Computed values

Compound	System	Method	Remark	Defect-induced shift in the Zr 3d binding energy of the same atom [eV]
orthorhombic Hf0.5Zr0.5O2(100) slab supported on non-crystalline SiO2	Zr atom (bonded to 1 H at 2.03 Å and 6 O at 2.07 to 2.50 Å; bonded to the added H; 1.4 Å into the orthorhombic Hf0.5Zr0.5O2 from the interface) at an O vacancy with added 2 H (charge +2; 0.7 Å into the amorphous SiO2 from the interface) in a stack	r²SCAN ΔSCF on HSE06 geometries	atoms' shifts narrowly missed their lab check; one small model of the interface; the alloy is an ordered stand-in; includes a wider rearrangement of the stack	0.45